First-principles data

monoclinic HfO₂(010) between tungsten(110) electrodes, W atom (bonded to 1 O at 2.31 Å and 8 W at 2.67 to 3.33 Å; 2.7 Å from the defect's centre; 0.3 Å outside the electrode's outer plane) at Si on Hf's site (2.8 Å into the monoclinic HfO2(010) from the electrode's outer plane) in a stack / LAK ΔSCF on r²SCAN geometries (remark: atoms' shifts narrowly missed their lab check; one small model of the interface; includes a wider rearrangement of the stack; atoms move off their sites) / W 4f7/2 XPS peak position in binding energy (EF = 0, calibrated to one measured peak): 31.30 eV / W 4f XPS peak shift on the binding-energy scale, measured from the mean position inside the defect-free electrode: 0.23 eV